Task: estimate the SevenNet-0 (machine-learned potential) result for hexagonal HfMo2CrN4 in P-6m2 (P-6m2 configuration, 14% heteroatomic pairs).
Answer: highest zone-centre vibration of the computed cell 672.4 cm⁻¹ and energy relative to the P3m1 order -3.750 meV/atom

Q: What does MS1 give for trigonal Co3Al2Si in P-3m1?
A: The computed band gap is 0.00 eV.

Task: estimate the HSE06 hybrid DFT result for 3R-LaCuO2 (+1.6% isotropic strain within the (10-10) plane) (remark: doubtful).
Answer: hole mass (harmonic mean over directions) 2.555 m_e

Task: estimate the r²SCAN0 result for trigonal ordered Cd0.5Hg0.5S0.25Se0.75 in P3m1.
Answer: computed smallest direct gap 1.480 eV